First-principles data

According to DFT-PBEsol, the (11$\bar{2}$0) surface plane of hexagonal Ni$_{2}$SbAs (space group #187) (film thickness 5.6 Å) has a work function of 4.7 eV.
At the r2SCAN+rVV10 level, a sheet of alpha-PbO (space group P4/nmm) (1 layer) shows an ionization potential of 4.8 eV.